First-principles data

## Ga3ScO6 (gallium scandium oxide) (No. 146)
DFT (PBE) results
volume per atom: 10.6 Å³/atom

## titanium orthosilicate (TiSiO4) (No. 65), on the lattice of SnSiO4
HSE03 results
calculated electronic band gap: 2.26 eV

## NbTi3Si2Ge2 (Pmmm), +1% uniaxial strain along [001]
PET-OMAD-S (machine-learned potential) results
volume per atom: 15.2 Å³/atom

## Ge2 Sc2 Te5 (No. 164)
DFT-LDA results
conduction-band effective mass: 0.51 m_0

## TaWCo4 (F-43m)
DFT (PBEsol) results
total magnetic moment per atom: 0.12 μ_B/atom

## TiMo2ReS8 (P3m1), on the lattice of ZrMo2ReS8
PBE+D3(BJ) results
average nearest-neighbour interatomic distance: 2.415 Å
mean bond length between the Ti site and its 6 nearest neighbours: 2.419 Å

## Sc3In2Al3N8 (Cm), Cm order with 67% unlike pairs
revPBE results
hole effective mass (harmonic mean over directions): 0.630 m_0

## EuPr2S4 (europium praseodymium sulfide) (No. 122)
PBE+U results
volume per atom: 23.6 Å³/atom

## BeGa2O4 (beryllium gallium oxide) (No. 11), +1.2% biaxial strain in the (001) plane
DFT (PBE) results
energy relative to the unstrained structure: 2.163 meV/atom
⟨σ∥⟩ (tension positive): 2.458 GPa

## Ag3 Sb1 Se3 (No. 161)
AM05 results
calculated electronic band gap: 0.60 eV

## WMoS4 (tungsten molybdenum sulfide), ultrathin sheet
SevenNet-l3i5 (machine-learned potential) results
formation energy from the elements: -0.70 eV/atom

## Ta2VC3 (tantalum vanadium carbide) (No. 15), +2.25% shear strain between [100] and [010]
DFT-LDA results
density of electronic states g(E) within roughly 0.4 eV on either side of the Fermi level: 0.443 states/eV per atom

## Bi3SbSe6 (R-3m)
MACE-MPA-0+D3(BJ) (machine-learned potential) results
formation energy from the elements: -0.41 eV/atom

## Ge1 Pd1 Pt1 Si1 (No. 26), +0.8% uniaxial strain along [001]
r2SCAN meta-GGA results
volume per atom: 15.7 Å³/atom

## In4 S2 Se1 Te1, ultrathin sheet, +2% uniaxial strain in its plane, at right angles to a shortest lattice vector
HSE06@PBE results
calculated electronic band gap: 1.97 eV

## potassium hexabromoselenate (K2SeBr6) (No. 225), -1% uniaxial strain along [111]
PBE+D3 results
remark: doubtful
hole effective mass (harmonic mean over directions): 1.048 m_0

## GaSnB2 (gallium tin boride) (No. 166), at 7.5 GPa
DFT (PBEsol) results
density of electronic states g(E) within roughly 0.2 eV on either side of the Fermi level: 0.367 states/eV per atom
mean carrier speed at the Fermi energy: 11.95 10⁵ m/s

## cubic perovskite caesium germanium iodide
r2SCAN meta-GGA results
remark: without LO-TO splitting
highest-frequency Γ mode without LO–TO splitting: 69 1/cm

## S5 Se1 Sn2 Zr1, ultrathin sheet, on the lattice of Sn2GeS5Se
DFT (PBE) results
remark: doubtful
conduction-band effective mass: 0.37 m_0

## CoAgCu4 (Cm)
DFT (PBE) results
formation energy from the elements: 0.19 eV/atom

## Hg2CuP (mercury copper phosphide) (No. 63)
PET-OMat-S (machine-learned potential) results
remark: doubtful: it relaxed to a cell whose proportions differ from the given one's by over 8%
formation energy from the elements: 0.21 eV/atom

## Hf2ZrTi2N5 (hafnium zirconium titanium nitride) (No. 8)
PET-OMat-S (machine-learned potential) results
B0: 255 GPa

## TiSiC2 (P3m1), +1% biaxial strain in the (0001) plane
DFT-LDA results
hole effective mass (harmonic mean over directions): 1.435 m_0
energy relative to the unstrained structure: 2.744 meV/atom
⟨σ∥⟩ (tension positive): 3.754 GPa

## cubic perovskite yttrium orthoaluminate (No. 221)
r2SCAN meta-GGA results
hole effective mass (harmonic mean over directions): 0.752 m_0

## SrPbP (strontium lead phosphide) (No. 187)
DFT (PBE) results
cell parameter a: 4.884 Å
unit-cell edge length c: 4.353 Å
ρ: 6.016 g/cm3
average nearest-neighbour interatomic distance: 3.067 Å
shortest P–neighbor distance in the first coordination shell: 2.820 Å
maximum first-shell bond length around phosphorus: 2.820 Å

## ZrMoS4 (P2/m), at 8 GPa
rev-vdW-DF2 results
density of electronic states g(E) within roughly 0.2 eV on either side of the Fermi level: 0.530 states/eV per atom

## Eu3Pd7C2 (europium palladium carbide) (No. 166)
PBE+U results
cell parameter a: 5.666 Å
unit-cell edge length c: 22.85 Å

## SrCaHf2O6 (strontium calcium hafnium oxide) (No. 123)
DFT (PBEsol) results
remark: doubtful
hole effective mass (harmonic mean over directions): 1.253 m_0

## intermetallic Co3Au3Sn2 (No. 160), at 2 GPa
DFT-LDA results
total magnetic moment per atom: 0.42 μ_B/atom

## Ru5Ni (P-6m2)
MACE-MPA-0 (machine-learned potential) results
isotropic shear modulus μ (Hill approximation): 173.0 GPa
Young's modulus (Voigt–Reuss–Hill average): 436.2 GPa
C11: 588.0 GPa
C12: 187.8 GPa
C13: 169.1 GPa
C33: 514.3 GPa

## Se1 Te1 Zn2 (No. 156)
DFT-LDA results
Debye temperature from elastic constants: 251.6 K

## vanadyl molybdate (VMoO5), ultrathin sheet, +1% uniaxial strain in its plane, at right angles to a shortest lattice vector
r2SCAN meta-GGA results
remark: doubtful
total magnetic moment per atom: 0.14 μ_B/atom